First-principles data

compound, space group, theory, energy relative to the composition-weighted average of PbO2 and SnO2 in their C2/m forms [meV/atom]
SnPb2O6, C2/m, N12, 5.556